[rev-vdW-DF2//r2SCAN+rVV10] HCOOH adsorbed on GaN(0001) with NH2 on 3/4 of the top Ga atoms and NH3 on the remaining 1/4, associative (non-dissociative) adsorption at 0.95 nm⁻² (remark: not checked against measurements; the slab has an unscreened polarization field; at best metastable, as a reacted form is lower in r2SCAN+rVV10): adsorption energy, negative when adsorption is favourable = -0.55 eV
[rev-vdW-DF2] CH3CH(CH3)OH adsorbed on Ru(0001) precovered with 2.9 PF3 per nm², 1.02 nm² cell (remark: this method missed its lab check on clean surfaces): surface binding energy of the adsorbate, Eb (negative if bound) = -1.09 eV, change in E_ads with respect to the pristine surface (positive = less strongly bound) = -0.18 eV
[r2SCAN+rVV10//rev-vdW-DF2] CH3CH2I on Ir(111) in the presence of preadsorbed EtCp (1.9 ligands/nm²), simulation cell of 1.61 nm² in the surface plane (remark: the same calculation in rev-vdW-DF2 missed its lab check on clean surfaces): surface binding energy of the adsorbate, Eb (negative if bound) = -1.08 eV
[HSE06-D3//r2SCAN+rVV10] SiMe3Cl adsorbed on bare GaP(110), coverage 0.80 per nm², intact (remark: the same calculation in r2SCAN+rVV10 missed its lab check): adsorption energy, negative when adsorption is favourable = -0.81 eV
[rev-vdW-DF2] Ni(CO)4 adsorbed on Ni/Si-terminated NiSi(111) precovered with 4.3 I per nm², 1.16 nm² cell (remark: this method missed its lab check on clean surfaces): surface binding energy of the adsorbate, Eb (negative if bound) = -0.36 eV
[RPBE//rev-vdW-DF2] H2O adsorbed on Rh(111) precovered with 3.0 PF3 per nm², 1.01 nm² cell (remark: the same calculation in rev-vdW-DF2 missed its lab check on clean surfaces): surface binding energy of the adsorbate, Eb (negative if bound) = -0.10 eV, change in E_ads with respect to the pristine surface (positive = less strongly bound) = -0.02 eV
[RPBE-D3//r2SCAN+rVV10] RuCp2 adsorbed on hydroxylated tetragonal SrTiO3(001), SrO-ended, with 3.3 OH that bridge two Sr and 3.3 lattice OH per nm², coverage 0.83 per nm², intact (remark: not checked against measurements; the real surface's reconstruction is left out; the surface is metastable, as it has a lower form): adsorption energy, negative when adsorption is favourable = -0.95 eV
[rev-vdW-DF2] HI adsorbed on Al/Cu-terminated θ-CuAl2(101) (remark: this method missed its lab check; some starts fell apart, so it may be short-lived): surface binding energy of the adsorbate, Eb (negative if bound) = -0.30 eV